When tetragonal HfNbN2(001) (P4/mmm) is calculated with r2SCAN, the surface energy is 1.49 J/m2.
When trigonal YCrTeO6(10-10) (P-31c) is calculated with r2SCAN+U, the surface energy is 1.49 J/m2.
We ran HSE06 on tetragonal InAlTe2 (I4/mcm) and found that its calculated least direct gap is 0.26 eV and its calculated band gap with spin-orbit coupling is 0.18 eV.
When GaSb2Te2Cl4 (P-1) is calculated with r2SCAN+rVV10, the net magnetic moment is 0.00 μB/atom.
We ran r2SCAN on tetragonal LaMg6Ga2(112) (P4/mmm) and found that its adsorption energy of whole H2 in r2SCAN is -0.14 eV.
When orthorhombic Sr3NdMn2O8 (Amm2) is calculated with r2SCAN (remark: 4f moments left out; the magnetic order is undecided), the net magnetic moment is 0.50 μB/atom.
We ran r2SCAN+rVV10 on cubic Ga8Sb7As (F-43m) and found that its bulk modulus is 57 GPa.
We ran r2SCAN on hexagonal Ba5Al5Sn(0001) (P-6m2) (remark: on the Ba side of (0001), C next to Ba, H to Al and Ba) and found that its barrier to splitting adsorbed CH4 in r2SCAN is 1.35 eV, its barrier to splitting gaseous CH4 in r2SCAN is 1.232 eV, its energy of CH4's fragments side by side in r2SCAN is 0.24 eV and its transition-state energy for splitting CH4 in r2SCAN is 1.23 eV.